Calculated properties

[DFT (r2SCAN)] ordered Cs0.5Rb0.5F (space group Pnma): mass density = 4.36 g/cm^3, decomposition energy (negative if stable) = 21 meV/atom, cohesive energy = 3.63 eV per atom
[r2SCAN+rVV10] As3OsPt3Sb3Te2 (space group R3): mass density = 10.71 g/cm^3, cohesive energy = 4.43 eV per atom, N(EF) = 0.218 per eV per atom